Task: estimate the DFT-PBEsol result for InGaAl6As8 [Imm2].
Answer: formation energy -0.38 eV per atom